compound & symmetry & case & method & remark & result \\
\hline
amorphous Ga-Zn-O with Ga:Zn = 1:2 & - & O atom (neighbours Zn at 1.91 Å (which has 4 O), Zn at 1.91 Å (4 O), Zn at 1.95 Å (4 O)), pristine structure from quench run 4, 1 eV line broadening, absolute energy scale set by the measured peak of ZnO & LAK with a full core hole on r²SCAN geometries & such values missed their lab check; a learned potential made the glass & O K-edge onset energy (σ = 0.25 Mb) 531.62 eV; intensity-weighted mean energy of the O K-edge absorption (528–548 eV) 538.35 eV; energy of the 1st of 4 peaks in the oxygen K-edge X-ray absorption spectrum 533.8 eV; energy position of oxygen K-edge XANES peak 2 of 4 536.3 eV; energy of the 3rd of 4 absorption maxima at the oxygen K edge 540.6 eV; 4th peak energy in O K-XANES (of 4 peaks) 544.6 eV \\
HfO2 on Si(001) & - & O atom (bonded to 1 Si at 1.64 Å and 1 Sb at 2.02 Å with an angle of 144°; bonded to the added Sb; 0.3 Å into the amorphous HfO2 from the interface) at a Si dangling bond (backed by two Si and one O) with Sb in place of the Si (charge 0; 0.1 Å into the Si from the interface) in a stack & HSE06 hybrid DFT & one small model of the interface & ground-state IAO charge of O -0.91 e \\
substitutional V on the Ta site in amorphous Ru₃₇Ta₃₇N₂₆ & - & mean value over the sites sampled & PBEsol on r²SCAN geometries & not checked against measurements; a learned potential made the glass; only 1 site gave a value; sites were chosen for an easy hop of the host's atom & impurity–vacancy binding energy with a neighboring V_Ta (positive values mean attraction) -0.14 eV; vacancy-mechanism activation energy referenced to Ta self-diffusion, ΔEm − Eb with Eb positive for attraction -0.29 eV \\
4H-SiC & - & S atom occupying a C lattice site complexed with a Si-site vacancy, 4H polytype, -2 charge state, Si site with 4 C neighbors at 1.88–1.89 Å and C site with 4 Si neighbors at 1.88–1.90 Å & r2SCAN meta-GGA & such values missed their lab check; the frozen core may make Si's shifts 10 to 20% too large & initial-state Si 2p BE shift vs. the perfect crystal (avg. of 3 atoms, 2.6 Å from defect center) -0.19 eV; initial-state Si 2p core-level shift ΔEB with respect to the perfect crystal for the atom at 3.1 Å from the defect centre -1.17 eV; initial-state Si 2p core-level binding energy shift relative to the pristine crystal, averaged over 3 atoms at 3.2 Å from the defect center (lower value of 2 inequivalent site types at that distance) -1.21 eV; initial-state Si 2p core-level binding energy shift relative to the pristine crystal, averaged over 2 atoms at 3.2 Å from the defect center (higher value of 2 inequivalent site types at that distance) -1.11 eV; initial-state Si 2p BE shift vs. the perfect crystal (avg. of 3 atoms, 3.7 Å from defect center) -1.21 eV \\
amorphous In-Ga-O with In:Ga = 1:1 & - & Ga atom (bonded to 5 O at 1.86 to 2.12 Å), quenched structure 5, no defects & r2SCAN meta-GGA & such values missed their lab check; a learned potential made the glass & C_Q (e²qQ/h) of ⁷¹Ga -16.9 MHz; η (EFG) 0.45 \\
cubic Y₂O₃ & Ia-3 & Ni atom occupying an Y lattice site, Y sublattice position coordinated by 6 O atoms, mean separation 2.28 Å, total spin magnetization 2 μB (charge state -1), 1 μB (charge state -2), metastable state of the -1 defect & HSE06 hybrid DFT & - & charge-state transition level (−2/−1) referenced to the VBM 4.42 eV; charge-state transition level (−2/−1) under the CBM 1.24 eV \\
reaction 1/2 [CoCl2]2(g) + 5 SiH3Cl(g) → CoSi2(s) + 1/2 SiCl4(g) + 5/2 SiCl2(g) + 15/2 H2(g) & - & - & ωB97M(2) with measured sublimation enthalpies and rev-vdW-DF2's formation energy of the solid & the same calculation in ωB97M-V missed its lab check & ΔH_rxn(298 K) 0.14 eV \\
the aqueous oxidation of the Si-C bond of SiF3-CH2SiH3 (a cluster model of SiC or SiCO) by peracetic acid & - & 3 further explicit waters, etchant at 1 mol/L, multistep oxidation & ωB97M-V/C-PCM//B3LYP-D4 & this method missed its lab check; probably too high, as this functional overestimates saddles with a long O-O bond & Gibbs energy of the second transition state relative to the separated reactants (C-O forms, Si-C breaks and O-O breaks, 25 °C) 147.2 kJ/mol \\
a-InGaZnO₄ functionalized with OH at 6.9 groups/nm² & - & C atom (bonded to H and 2 C, and to Zn of the surface) of intact adsorbed Pt(MeCp)Me3, at a coverage of 0.86/nm² & r²SCAN ΔSCF on r²SCAN+rVV10 geometries & its lab check passed, but had no case like this; one small patch, and a learned potential made the glass; the surface is metastable, as it has a lower form; partly dissociated, with a bond stretched by over 18%; a bond of the surface opens & EB(C 1s) (adsorbate-free surface E_vac = 0, calibrated to one experimental line) 288.84 eV \\
surface obtained by adding 4.8 Cl atoms per nm² to bare Mo(110) & - & recoil ejection of Cl from the surface, Cl bonded to 3 Mo atoms of the slab and 0.01 Å lower than the highest atom, initial velocity along the outward normal, 0.84 nm² supercell, T = 0 K & r2SCAN meta-GGA & - & mean length of its Cl-Mo bonds to the surface before the kick 2.56 angstrom; initial Bader charge of the Cl recoil atom -0.61 e; average net atomic charge (Bader) per Mo atom bonded to it before the recoil is applied 0.14 e \\
amorphous In-Ga-Zn oxide (In:Ga:Zn = 2:3:1) & - & Ga atom (neighbours O at 1.83, 1.90, 1.90, 1.98 and 2.02 Å; nearest metal Ga at 2.77 Å; 2.55 Å from the defect) at interstitial H (charge +1; as a hydroxyl; nearest metals Ga at 2.5 Å, Ga at 2.6 Å, Ga at 2.6 Å, Zn at 2.7 Å and In at 2.8 Å) & LAK on r²SCAN geometries & such values missed their lab check; a learned potential made the glass & C_Q (e²qQ/h) of ⁷¹Ga -4.9 MHz; η (EFG) 0.52 \\
CHOH adsorbed on the MeCp-precovered Ru(0001) surface (1.9 MeCp/nm²) & - & 1.59 nm² surface supercell & RPBE//rev-vdW-DF2 & the same calculation in rev-vdW-DF2 missed its lab check on clean surfaces; an adsorbed state may be short-lived; the clean surface's cell may differ in width & adsorption energy difference from the bare surface (positive if weaker) 0.13 eV \\
layered hexagonal (held flat) ZnO with Cd on 8.33% of the cation sites & - & clamped to the wurtzite phase's (0001) plane at -3% biaxial strain, one quasi-random Zn44Cd4O48 cell & r²SCAN+rVV10 & not checked against measurements & lattice parameter a 3.159 angstrom; c lattice parameter 5.646 angstrom \\
dehydrated amorphous SiO₂ with strained, exposed Si sites and 1.4 free OH/nm² & - & Al atom (bonded to 3 C, and to O of the surface) of intact adsorbed AlEt3, at a coverage of 0.69/nm² & r²SCAN+rVV10 & one small patch, and a learned potential made the glass; the surface is metastable, as it has a lower form; at best metastable, as a reacted form is lower & min. Al-C bond distance 1.98 angstrom; largest bond length d(Al–C) 1.99 angstrom; interatomic distance of the Al-O bond (adsorbate to substrate) 2.05 angstrom; z coordinate relative to the highest non-hydrogen atom of the slab without adsorbate 0.9 angstrom \\
the gas-phase ligand exchange ReCl5 + SiH(CH3)3 → ReHCl4 + SiCl(CH3)3 & - & - & ωB97X-D3(BJ) & - & triplet-path activation entropy from the free reactants (298 K, 1 bar) -167.7 J/(mol K); ΔZPE‡ relative to separated reactants (triplet path) 4.0 kJ mol⁻¹ \\
ordered In₀.₂₅Al₀.₇₅P & P-43m & Pt atom occupying an Al lattice site, chemically ordered alloy & DD-RSH-CAM & - & nearest-neighbour distance dNN of Pt (neighbour: P), charge +1 2.34 angstrom; distance of the Pt atom from the lattice site, charge +1 0.06 angstrom; nearest-neighbour distance dNN of Pt (neighbour: P), charge 0 2.34 angstrom; distance of the Pt atom from the lattice site, charge 0 0.12 angstrom; nearest-neighbour distance dNN of Pt (neighbour: P), charge -1 2.35 angstrom; distance of the Pt atom from the lattice site, charge -1 0.01 angstrom \\
aqueous conversion of [Cr(C2HO4)(H2O)4]²⁺ (octahedral, quartet, ligand bound by 2 carboxyl O, protonated at carboxyl O) to [Cr(C2HO4)(H2O)5]²⁺ (octahedral, quartet, ligand bound by 1 carboxyl O, protonated at carboxyl O) & - & balanced by liquid water; ligand, in any protonation state: oxalate & r²SCAN-D4/SMD//B3LYP-D4 with no outer waters & not checked against measurements & standard-state Gibbs free energy change (25 °C) -3.1 kJ mol⁻¹ \\
amorphous In-Ga oxide (In:Ga = 3:1) & - & H atom (neighbours Ga at 1.60 Å (which has 4 O); nearest O at 2.34 and 2.55 Å) at interstitial H (charge -1; as H on metal; nearest metals Ga at 1.6 Å, Ga at 2.9 Å, In at 2.9 Å, In at 3.0 Å and Ga at 3.2 Å) & LAK on r²SCAN geometries & such values missed their lab check, which had only other elements; a learned potential made the glass; usually not the lowest form at this charge & C_Q (e²qQ/h) of ²H 0.061 MHz; η (EFG) 0.07 \\
isolated Mn atom on pristine Pnma-NiSi(010) (b < a, c) & - & - & transition-state theory on r²SCAN+rVV10 & this method missed its lab check on barriers; probably depends on the cell's size; the thin slab distorts; the surface is metastable, as it has a lower form & Γ_hop per path in the second easiest direction at 25 °C 1.4e-11 s⁻¹; Γ_hop per path in the second easiest direction at 100 °C 7.7e-07 s⁻¹; Γ_hop per path in the second easiest direction at 250 °C 0.20 s⁻¹; Γ_hop per path in the second easiest direction at 400 °C 190 s⁻¹ \\
isolated slab with 6 metal-atom layers built from bulk P21/c ZrO₂ in the (-111) orientation & - & clean surfaces, 2 Y substituting for Zr and 1 O vacancy per 44 Å² cell, dopants in the central layers & r²SCAN+rVV10 & not checked against measurements & average bond-vector distortion on doping, cation layer 1 from the surface, two-face average 0.09 angstrom; average bond-vector distortion on doping, cation layer 2 from the surface, two-face average 0.14 angstrom; average bond-vector distortion on doping, cation layer 3 from the surface, two-face average 0.27 angstrom \\
hexagonal La₂O₃ & P-3m1 & C atom occupying an O lattice site, N↑ − N↓ equivalent to 1 μB at q = -1 and 0 μB at q = -2 & r2SCAN meta-GGA & the host also self-traps holes; such values missed their lab check & full width at half maximum of the emission band at 0 K for hole capture at charge -2 0.40 eV \\
product complex of the gas-phase protolysis Pt(CH3)3Cp + CH3OH → Pt(CH3O)(CH3)3 + CpH & - & 2S+1 = 1 & ωB97X-D3(BJ) & - & ΔS(298 K, 1 bar) relative to separated reactants -180.6 J/(mol K); Hirshfeld fragment charge (first reactant) 0.26 e \\
initially clean NbN(100) after O-for-N substitution at 2.6 nm⁻² & - & surface unit cell of 0.78 nm² & r²SCAN+rVV10 & a rebuilt layer, which a real surface needn't reach & φ 3.85 eV; ΔΦ relative to the unmodified surface 0.67 eV \\
Nb((CH₃)₃CN)(N(CH₃)₂)3 + CH₃OH → Nb((CH₃)₃CNH)(N(CH₃)₂)3(CH₃O) (addition, gas phase) & - & - & transition-state theory with Eckart tunneling on PW6B95-D3(BJ)//ωB97X-D3(BJ) & not checked against measurements; may be far slower at low pressure & decadic logarithm of the reaction rate constant in cm³ per molecule per second at 100 °C in the high-pressure limit -18.1; decadic logarithm of the reaction rate constant in cm³ per molecule per second at 200 °C in the high-pressure limit -17.4; decadic logarithm of the reaction rate constant in cm³ per molecule per second at 300 °C in the high-pressure limit -16.9; decadic logarithm of the reaction rate constant in cm³ per molecule per second at 400 °C in the high-pressure limit -16.6 \\
shorted HfO₂ FeCAP (Pca21 phase, (001) orientation) with NiSi₂(110) on both sides & - & 8 cation planes thick, fluorite-type NiSi2 strained to fit the film, abrupt single-domain model, polarization counted from cubic fluorite, polarized from bottom to top, with one O moved from the film's outermost layer into the electrode at the top interface, one per 79 Å², neutral cell & RPBE on r²SCAN+rVV10 geometries & the same calculation in r2SCAN+rVV10 missed its lab check; includes a change in the film far from the defect & E(O moved into electrode) − E(O on its original site) 3.20 eV \\
diamond cubic Si & Fd-3m & Ga on Si's site next to interstitial Mn, charge +1, spin 5/2, about C3v symmetry, nucleus: Ga with 4 Si at 2.33 to 2.49 Å and 1 Mn at 2.47 Å, part of the defect, 2.47 Å from the atom with the most spin & HSE06 hybrid DFT & - & local spin population from Voronoi analysis 0.052 electrons; spin-up minus spin-down s occupation in the atom's PAW sphere -0.005 electrons; local p-channel spin population (PAW-sphere projection) 0.030 electrons; integrated d spin density inside the atomic PAW sphere 0.010 electrons \\
short-circuited Ru/wz-AlN/Ru heterostructure with all layers (0001)-oriented & - & 8 cation planes thick, hcp Ru strained to fit the film, abrupt single-domain model, with 1/3 N added for each outermost cation at its top interface, at the bottom electrode & r²SCAN+rVV10 & this method missed its lab check; includes any change in the interface's bonding & n-type Schottky barrier for P away from the electrode relative to P toward it -0.10 eV; effective interfacial screening length -0.003 angstrom \\
hydroxylated α-Al₂O₃(0001) (15.3 bridging OH/nm²) & - & band of the symmetric Si-C stretch of CH3 bonded to Si (one mode per cell) at the reacting site before the step O-SiMe3* + Al2Me6 → O-Al2Me5* + SiMe4 (earlier: SiMe3(NMe2) binds at O-H and loses NMe2 as HNMe2), 1.4 nm² supercell & rev-vdW-DF2 & not checked against measurements & IR intensity per cell with the field normal to the surface 15 km/mol \\
H diffusion toward the surface at the Si-terminated (011) face of RhSi in the MnP-type structure & - & cell axes with b < a < c, weakest-bound atom of 10.1 H/nm² adsorbed (8 per cell), the other adatoms kept on the surface, from the most stable site 2.15–4.3 Å below the surface to the most stable site within the top 2.15 Å & RPBE on rescaled rev-vdW-DF2 geometries & not checked against measurements & overall activation energy (no ZPE) 0.32 eV \\
H₂PO₄⁻-assisted hydrolysis of the Si–N bond in Si(NHSiH₃)₃-NH₂ (a silicon nitride cluster model) in aqueous solution & - & explicit solvation by 3 further H2O, 1 mol dm⁻³ etchant, by an associative mechanism & LC-ωPBE-D3(BJ)/SMD//B3LYP-D4 & this method missed its lab check; another of the molecules may react from a side branch more easily; ωB97M-V's Si-N barriers are far below those from measured etch rates & Gibbs free energy of activation ΔG‡ at 25 °C for the greatest climb from the reactants or any previously reached minimum 39.5 kJ mol⁻¹; base-10 logarithm of the per-bond Eyring rate in s⁻¹ at 25 °C and an etchant concentration of 1 mol L⁻¹ 5.9 \\
zinc-blende GaP & F-43m & N atom occupying a P lattice site complexed with a Si atom occupying a Ga lattice site, charge -1, atom: Ga with 1 N at 1.95 Å and 3 P at 2.35 to 2.42 Å, 2.0 Å from the defect & r2SCAN meta-GGA & - & ground-state Bader charge of Ga 1.01 e; defect-induced change in the Bader charge on gallium 0.21 e \\
clean (111) surface of Al & - & reaction WCl4* → WCl3* + Cl* (further dissociation; following WCl5 → WCl4* + Cl*; the grafted W is bonded to four Al of the surface), surface cell area 1.10 nm² & rev-vdW-DF2//r²SCAN+rVV10 & not checked against measurements & ΔE_rxn 0.54 eV; ΔEr (product at best site found) -0.49 eV \\